CdS3TeZn3 (Cm), substitutional N impurity at the S site (site 3 of 3), 1 in 12 | r²SCAN+D3(BJ) | energy of substitution 2.9 eV
Cs2La2SSe3 (P3m1), substitutional Bi impurity at the Se site (site 3 of 3), 1 in 12 | r²SCAN+rVV10 | cell spin magnetic moment 1 μB | maximum spin magnetic moment on a single atom 0.509 μB
ferroelectric lithium tantalate (R3c), substitutional Se impurity at the O site, 1 in 24 | WC (remark: doubtful: it includes the strain energy of another functional's geometry) | energy of substitution 5.7 eV
Ba2PdGe, (11-20) film, about 9 Å thick (on the ordered crystal's own axes), with Au for the outermost Pd | PBEsol | near-Fermi-level density of states (DOS, window half-width ≈ 0.2 eV) 0.659 states/eV per atom
Se3Ti2 (P21/m) | r²SCAN | formation energy per atom -1.4 eV/atom
CuO3Y(100) slab (Pnma), 12.4 Å film | HSE06 | EA 5.1 eV
Ge4Ir3La2Mg (P-4m2), substitutional In impurity at the Mg site, 1 in 4 | BEEF-vdW (remark: doubtful: it includes the strain energy of another functional's geometry) | energy of substitution 0.6 eV
Ir2Si2Sr (P4/nmm) | PBEsol | near-Fermi-level density of states (DOS, window half-width ≈ 0.2 eV) 0.458 states/eV per atom | VRH shear modulus G 59.40 GPa | modulus of elasticity (Hill average) 157.7 GPa | stiffness matrix element C11 227.5 GPa | stiffness matrix element C12 131.7 GPa | stiffness matrix element C13 114.7 GPa
BaLa2Pt (R-3m) | HSE06 (remark: doubtful: it includes the strain energy of another functional's geometry) | formation energy per atom -0.6 eV/atom
Zr4ZnIn (C2/m), (110) surface, 10.9 Å film | PBEsol | γ_surf 1.8 J/m^2
Cs2OsCl6 (Fm-3m), (111) surface, 11.7 Å film | r²SCAN | near-Fermi-level density of states (DOS, window half-width ≈ 0.2 eV) 0.572 states/eV per atom | spin polarization near the Fermi level -100 % | maximum spin magnetic moment on a single atom 1.541 μB
BiLu2O8V (I-4) | r²SCAN (remark: doubtful: the cell and its end members may not have kept one structure) | mixing energy relative to LuVO4 and LuBiO4 in the I41/a structure 25.98 meV per atom
Al4AsInP4 (R3m) | r²SCAN | cell parameter a 3.960 Å | lattice parameter c 48.57 Å
Pt4S5Se5Zr (Cm), sheet, 2 layers | HSE06+D3(BJ) (remark: doubtful) | EA 4.8 eV
Se8Sn3Te (R-3m), sheet, 2 layers | rVV10 | ionization potential (IP) 5.8 eV
TaNb2Co9 (R-3m) | PBEsol | bulk modulus B_0 268 GPa